Within HISS, the (11-20) surface of Nb4Rh (R-3m) (9.1 Å film) is found to have a density of states N(E) averaged over approximately EF ± 0.2 eV of 0.752 states/eV per atom. Within r²SCAN+D3(BJ), a two-dimensional (2D) nanosheet of monoclinic TaSn3S2Se6 (P2/m) (1-layer slab) is found to have a density of states N(E) averaged over approximately EF ± 0.2 eV of 0.142 states/eV per atom. A (100) film of Ti2NbC (about 10 Å thick (on the ordered crystal's own axes), with Al for the outermost Ti) was studied in DFT (r2SCAN), where its density of states N(E) averaged over approximately EF ± 0.2 eV equals 0.654 states/eV per atom. a (001)-oriented monoclinic Sc5S2 surface (C2/c) (12.4 Å thick film) was studied in hybrid DFT (HSE06), where its density of states N(E) averaged over approximately EF ± 0.2 eV equals 0.721 states/eV per atom. Within DFT (LDA), a (100)-oriented tetragonal BaPdInSn2 surface (I4mm) (9.7 Å thick film) is found to have a density of states N(E) averaged over approximately EF ± 0.2 eV of 0.599 states/eV per atom. Within HSEsol, a (11-20)-oriented hexagonal Ba3Sr surface (P-6m2) (4.3 Å thick film) is found to have a density of states N(E) averaged over approximately EF ± 0.2 eV of 1.702 states/eV per atom. a (100)-oriented tetragonal YScSi surface (I4/mmm) (6.3 Å thick film) was studied in DFT-PBEsol, where its density of states N(E) averaged over approximately EF ± 0.2 eV equals 1.446 states/eV per atom. The (11-20) surface of Pt2Te (P63/mmc) (7.8 Å film) was studied in r²SCAN+SOC, where its density of states N(E) averaged over approximately EF ± 0.2 eV equals 0.500 states/eV per atom. The (11-20) surface of Pd2Ni2AgIn5 (P3m1) (8.8 Å film) was studied in r²SCAN+rVV10, where its density of states N(E) averaged over approximately EF ± 0.2 eV equals 0.528 states/eV per atom. a (101)-oriented tetragonal LaCu2Zn4 surface (I4/mmm) (4.0 Å thick film) was studied in HSEsol, where its density of states N(E) averaged over approximately EF ± 0.2 eV equals 0.511 states/eV per atom. Within DFT-PBEsol, a (110)-oriented NaCl-type neptunium monotelluride surface (12.9 Å thick film) (remark: doubtful) is found to have a density of states N(E) averaged over approximately EF ± 0.2 eV of 4.421 states/eV per atom and a spin polarization near the Fermi level of 91.85 %. Within rVV10, monoclinic TaWMoSe6 (Cm) is found to have a density of states N(E) averaged over approximately EF ± 0.2 eV of 0.418 states/eV per atom. Within HISS, a (10-10)-oriented hexagonal Ti3Cu4Ge2 surface (P-62m) (21.2 Å thick film) is found to have a density of states N(E) averaged over approximately EF ± 0.2 eV of 0.333 states/eV per atom. Within rVV10, a two-dimensional (2D) nanosheet of monoclinic PtNb2Se6 (C2/m) (1-layer slab) is found to have a density of states N(E) averaged over approximately EF ± 0.2 eV of 0.203 states/eV per atom. a (10-10)-oriented hexagonal Hf2Co3Ge surface (P63/mmc) (8.6 Å thick film) was studied in optPBE-vdW, where its density of states N(E) averaged over approximately EF ± 0.2 eV equals 1.008 states/eV per atom. Within hybrid DFT (HSE06), cubic NbSi (P213) is found to have a density of states N(E) averaged over approximately EF ± 0.2 eV of 0.306 states/eV per atom.